DFT results

In7AlAs8 (space group F-43m), interstitial As by r²SCAN+rVV10 with HSE06 band edges => triple donor level (+3/+2) above E$_v$ 0.02 eV, triple donor level (+3/+2) below E$_c$ 0.67 eV, double donor level (+2/+1) above E$_v$ 0.07 eV, double donor level (+2/+1) below E$_c$ 0.62 eV, donor level (+1/0) above E$_v$ 0.24 eV, donor level (+1/0) below E$_c$ 0.46 eV
bismuth zinc oxide BiZnO$_3$ (space group R3), V$_{Zn}$, site 3a at 0 0 0.77 by r²SCAN with HSE06 band edges (remark: further charges may be stable) => transition level (+4/-2) above E$_v$ 0.79 eV, transition level (+4/-2) below E$_c$ 0.68 eV
AlBa$_2$O$_6$Sb (space group Fm-3m), (100) surface plane, Ba$_2$O$_2$ termination above AlSbO$_4$, from the bulk band edges by HSE06 => electron affinity (EA) 0.88 eV
Ga0.35Sc0.65TaO4 (space group P2/c), random alloy by r²SCAN => volume 11.3 A^3/atom
CCsFO$_3$Pb (space group P-6m2), (10-10) surface plane, PbF termination above O, from the bulk band edges by r²SCAN => VBM depth below vacuum 6.13 eV
hafnium zirconium oxide HfZrO$_4$ (space group Pc), La$_{Hf}$–La$_{Hf}$ center, an ordered alloy by HSE06 (remark: La_Hf–La_Hf(-2) can rearrange into a lower defect; La_Hf–La_Hf can rearrange into a lower defect; shallow levels aren't counted) => minimum stable defect charge q -2 e
GaVO4 (space group C2/m), (100) surface, ending in O over V by r²SCAN => O surface-atom displacement along the outward normal, referenced to the slab center -0.27 Å
h-BN (space group P6$_3$/mmc), V$_{N}$ by r²SCAN+rVV10 with HSE06 band edges => emission linewidth at 300 K for hole capture by the 0 charge state 0.68 eV
CaB2C2 (space group I4/mcm), Al on C's site, in the growth that favours it most by r²SCAN with HSE06 band edges (remark: further charges may be stable) => defect formation energy ΔH$_D$,q (q = +3, E$_F$ = E$_V$) 3.52 eV
NASICON-type CaO$_{24}$P$_6$Ti$_4$, (10-14) surface plane, O termination above Ti$_2$O$_3$, O and PO, from the bulk band edges by HSE06 => VBM depth below vacuum 8.71 eV
H$_2$O$_2$Sr (space group Pnma), Tm$_{Sr}$ by HSE06 (remark: further charges may be stable; 4f levels left out) => transition level (+1/-1) above E$_v$ 5.81 eV, transition level (+1/-1) below E$_c$ 0.11 eV
FMoO$_4$Tm (space group C2/m), Dy$_{Tm}$, in the growth that favours it most by r²SCAN with HSE06 band edges => defect formation energy ΔH$_D$,q (q = 0, E$_F$ = E$_V$) 0.09 eV